Computed values

Compound, Symmetry, System, Theory, Remark, Result
tetragonal ordered Al₀.₅Ga₀.₅P, "P4̄m2, No. 115", -, DFT (PBE), -, highest zone-centre vibration of the computed cell 423.3 cm⁻¹; energy of mixing from AlP and GaP in the F-43m structure 2.972 meV/atom
rhombohedral yttrium gallium oxide (YGaO₃), "R3c, No. 161", -, DFT-LDA, -, formation energy -3.01 eV per atom
galena (PbS), -, "(001) slab, 11.8 Å film", LAK, doubtful: it includes the strain energy of another functional's geometry, surface energy 0.17 J/m²
trigonal ordered WS₁.₇₅Se₀.₂₅, "P3m1, No. 156", -, rev-vdW-DF2, -, calculated widest gap near the Fermi level 0.835 eV; calculated gap between filled and empty levels 0.835 eV
orthorhombic tin sulfide (SnS), "Pnma, No. 62", "(110) slab, 3.8 Å film", WC, -, surface energy 0.37 J/m²
(010)-oriented orthorhombic As₂Ga₃Sb surface, "Imm2, No. 44", 18.5 Å film, revTPSS, -, ionization energy 4.54 eV
tetragonal titanium tantalum niobium carbide (TiTaNbC₃), "I4mm, No. 107", "(110) slab, 4.4 Å film", DFT (PBE), doubtful: it includes the strain energy of another functional's geometry, surface energy 1.76 J/m²
trigonal magnesium zinc oxide (MgZn₂O₃), "P3m1, No. 156", "neutral vacant O site (site 5 of 6), 36-atom cell, from the pure elements", DFT (PBEsol), doubtful: it includes the strain energy of another functional's geometry, formation energy 5.48 eV
trigonal ordered W₀.₅Mo₀.₅STe, "P3m1, No. 156", "neutral Mo antisite on the W site (next to 6 Te), 36-atom cell, from the pure elements", SevenNet-0 (machine-learned potential), doubtful: it includes the strain energy of another functional's geometry, formation energy -0.56 eV
rhombohedral barium niobium oxide (BaNb₃O₆), "R3m, No. 160", -, r2SCAN meta-GGA, -, density of states within about 0.4 eV of the Fermi level 0.377 states/eV per atom
Pt2GeSi, -, "(100) film, about 7 Å thick (on the ordered crystal's own axes), with Zr for the outermost Ge", DFT-LDA, -, work function 4.26 eV
(100)-oriented orthorhombic As₂GaIn₂N surface, "Imm2, No. 44", 3.8 Å film, PBE+D4, -, ionization energy 5.30 eV